{"compound": "SnSi2CGe2", "space_group": "P3m1", "system": "ε_[0001] = -1%, uniaxial", "method": "PET-OMat-S (machine-learned potential)", "V/N [Å³/atom]": 19.9}
{"compound": "PbFCl", "space_group": "P63/mmc", "system": "ε_[0001] = -1%, uniaxial", "method": "SCAN", "remark": "doubtful", "electron effective mass m* [m_e]": 0.59}
{"compound": "Pb3Cd3S2Se4", "space_group": "P4mm", "method": "PBE", "V/N [Å³/atom]": 26.1}
{"compound": "wurtzite InSb", "space_group": "P63mc", "system": "+1% biaxial strain in (11-20), no Poisson relaxation", "method": "MACE-MPA-0 (machine-learned potential)", "strain energy per atom [meV per atom]": 2.018, "average in-plane stress (tensile positive) [GPa]": 0.880}
{"compound": "CoNiI4", "space_group": "C2/m", "method": "rev-vdW-DF2", "unit-cell edge length a [Å]": 13.00, "b [Å]": 3.877, "lattice parameter c [Å]": 6.695, "mass density [g cm⁻³]": 6.251, "mean nearest-neighbor separation [Å]": 2.660, "lattice angle β of the conventional cell [degrees]": 100.1}
{"compound": "ScPbPBr2", "space_group": "P-6m2", "system": "with the lattice vectors of ScPbPI2", "method": "HSEsol", "computed minimum direct band gap [eV]": 1.719}
{"compound": "LaNdCuO4", "space_group": "I4mm", "method": "PBE", "magnetic moment per atom [μB/atom]": 0.40}
{"compound": "ordered Ga0.5Al0.5NO4", "space_group": "C2", "system": "-1.6% (001) biaxial strain", "method": "HSE06@PBE", "computed minimum direct band gap [eV]": 6.344}